Computed values

* Nb4 Si5 V2 (Ibam, no. 72): r²SCAN electrical resistivity at 300 K 82.1 μΩ-cm